Calculated properties

| Formula | Space group | Method | Result |
|---|---|---|---|
| C₄H₈ClN₅ | P1̄ | r2SCAN+rVV10 | energy separation ΔE to the next valence band 0.01 eV |
| KYGeCl6 | P-31c | r2SCAN+rVV10 | band gap pressure coefficient -64.9 meV/GPa; theoretical change in band gap per unit volumetric strain 1.06 eV; theoretical volume deformation potential of the minimum direct band gap 1.00 eV; bulk modulus of elasticity 16.3 GPa |
| Sc₅Ge₃ | I4/mcm | DFT-r2SCAN | Curie–Weiss temperature 65 K |
| C₄H₂O₃ | P2₁2₁2₁ | r2SCAN+rVV10 | nearest-neighbour C–H distance 1.08 Å; nearest-neighbour C–O distance 1.20 Å |
| Sr4RhO6 | R-3c | DFT-r2SCAN | magnetization M 0.09 Bohr magnetons per atom |
| AcPO4 | P21/c | DFT-r2SCAN | mean Ac Bader volume 20.6 Å^3; mean P Bader volume 2.8 Å^3; mean O Bader volume 14.9 Å^3 |
| Y₈IrGa₂ | C2/m | DFT-r2SCAN | average QTAIM charge of Y 1.04 e; average QTAIM charge of Ir -3.42 e; average QTAIM charge of Ga -2.44 e |
| Pt₆CuSb | P4/mmm | DFT-r2SCAN | DOS(EF) 0.77 per eV per atom |